tetragonal LaNi2O4 (I41/a, no. 88); r2SCAN; largest spin moment on one atom 0.490 μB
TaRh2Al, (110) film, about 10 Å thick, with Sn for the outermost Al; r2SCAN; calculated band gap 0.00 eV
SrSc4Ni5 (P4/mmm), (110) surface, 9.0 Å film; MACE-MPA-0 (machine-learned potential); surface energy 0.86 J/m²
Ca2BiF (P21/c), (001) surface, 6.9 Å film; HSE06; calculated band gap 1.47 eV
RhAu4, (101) thin film, thickness ≈ 10 Å, indexed as {531} in the underlying cubic cell, Pt substituted for the outermost Au; HSE06 (remark: doubtful); density of states within about 0.2 eV of the Fermi level 0.430 states/eV per atom
α-Ti3C2Si, Be_Si, site fraction 1/8; SCAN+rVV10; density of states within about 0.4 eV of the Fermi level 0.286 states/eV per atom
Mg2PtPd3 (Cmmm); MACE-MPA-0 (machine-learned potential); volume 15.9 Å³ per atom
Cs2LiSb (Cmcm); SG4 (remark: doubtful); hole mass (harmonic mean over directions) 1.570 m_e
tetragonal CaLaS2 (P4/mmm, no. 123), (110) surface plane, slab thickness = 14.3 Å; r2SCAN; density of states within about 0.2 eV of the Fermi level 0.353 states/eV per atom
tetragonal Cs2SnBr4I2 (I4/mmm, no. 139), (100) surface plane, slab thickness = 15.9 Å; HISS; electron affinity 4.92 eV
tetragonal Ba2Ga7Sn (P-4m2, no. 115), neutral V_Ba, 30 atoms/cell; vdW-DF-cx (remark: doubtful); density of states within about 0.4 eV of the Fermi level 0.334 states/eV per atom
orthorhombic Zr2CuSi4 (Cmcm, no. 63), (001) surface plane, slab thickness = 5.5 Å; EV93; work function 3.90 eV
Zr3Al2O (P4132), (001) surface, 3.7 Å film; optPBE-vdW (remark: doubtful: it includes the strain energy of another functional's geometry); surface energy 1.94 J/m²
orthorhombic SrMgAgAl2 (Imm2, no. 44), (010) surface plane, slab thickness = 6.8 Å; HSE06; calculated band gap 0.00 eV
2H-MoSe2, Ge_Mo, site fraction 1/8; rVV10; substitution energy 3.98 eV
tetragonal Zr2MoAu (P4/mmm, no. 123), (110) surface plane, slab thickness = 9.6 Å; HSE03+SOC; density of states within about 0.2 eV of the Fermi level 0.685 states/eV per atom